Computed values

[r²SCAN+SOC] WMo2Te4Se2 (No. 156) (remark: The undoped crystal's own electrons and holes change the coefficient by 10 μV/K or more up to 10¹⁹ per cm³ at 600 K and up to 10²⁰ at 900 K, and the second set's often at heavier doping and lower temperature too. Those values, of which some even have their sign reversed, hang on the gap, and on giving electrons and holes the same relaxation time. r2SCAN usually makes a gap too narrow. HSE06 gives these bands a gap of 0.71 eV): undoped carriers of each sign (300 K) = 2.6e+15 per cm³, undoped carriers of each sign (600 K) = 8.1e+17 per cm³, undoped carriers of each sign (900 K) = 7.6e+18 per cm³